Simulation summary

## zinc-blende BP [F-43m], Mg on B's site
r2SCAN results
remark: this charge state isn't settled
distance between Mg and its nearest neighbor P in the +1 charge state: 2.25 angstrom
Δr(Mg) from the lattice site, q = +1: 0.16 angstrom